DFT results

According to r²SCAN+rVV10, a Pca2_1 ZrO2 (101) slab in vacuum (8 cation layers) (top and bottom surfaces each with 1 NH replacing oxygen per 37 Å² cell, polar direction c) (remark: not checked against measurements; it may have no barrier to the lower form; only metastable) has a mean cation Bader charge in cation layer 7 (counted from the polarization's positive face) of 2.67 e and a mean cation Bader charge in cation layer 8 (counted from the polarization's positive face) of 2.56 e. According to r²SCAN+rVV10, a slab model of the tetragonal HfO2 (112) surface (P42/nmc, free-standing, 8 cation layers) (clean slab, indexed to a 3.6 × 3.6 × 5.2 Å bulk cell) (remark: not checked against measurements; it may have no barrier to the lower form; only metastable) has a mean cation Bader charge in cation layer 7 (counted from the face with the higher vacuum level) of 2.66 e and a mean cation Bader charge in cation layer 8 (counted from the face with the higher vacuum level) of 2.59 e.